Calculations on intermetallic Y₂AuZn [Fm3̄m] with SCAN+rVV10 yield a formation energy per atom of -0.81 eV per atom.
With DFT (PBEsol), we obtain for the rubidium calcium bromide Rb₂CaBr₄ [I4/mmm] a formation energy per atom of -2.00 eV per atom.
With r2SCAN meta-GGA, we obtain for intermetallic Pt₃CuAl₂ [P3m1] a formation energy per atom of -0.54 eV per atom.
With rMS-RPBEl, we obtain for intermetallic La₃Mg₄Sc [P4/mmm] (remark: doubtful: it includes the strain energy of another functional's geometry) a formation energy per atom of -0.07 eV per atom.
With r2SCAN meta-GGA, we obtain for As₃Se₃O [P6₃/m] a formation energy per atom of -0.19 eV per atom.
Calculations on ZrTiSnS6 [P3m1] with optPBE-vdW (remark: doubtful: it includes the strain energy of another functional's geometry) yield a formation energy per atom of -1.21 eV per atom.
Calculations on ordered Zr₀.₅Ti₀.₅PdSi [R3m] with HSE06 hybrid DFT yield a formation energy per atom of -0.83 eV per atom.
With r2SCAN meta-GGA, we obtain for Hg₃PbS₃Te [R3m] a formation energy per atom of -0.19 eV per atom.